First-principles data

crystal, symmetry, method, formation energy [eV/atom]
Ni2SrSi, Pmmn, DFT (r2SCAN), -0.51